First-principles data

compound  system  method  remark  E_strain [meV atom⁻¹]  direction-averaged in-plane stress σip (positive for tension) [GPa]
face-centered cubic metallic silver  -1.5% biaxial strain in the (111) plane  DFT (LDA)  doubtful: the k-mesh, or the interpolation on it, may be too coarse  5.796  -3.998